First-principles data

When Mg6Cd2Zn4Te9S3 (Pm, monoclinic) is calculated with r2SCAN meta-GGA (remark: doubtful: it includes the strain energy of another functional's geometry), the energy of mixing ΔE_mix (reference states: Mg3CdZn2S6 and Mg3CdZn2Te6, both in space group R3m) is 68.61 meV/atom.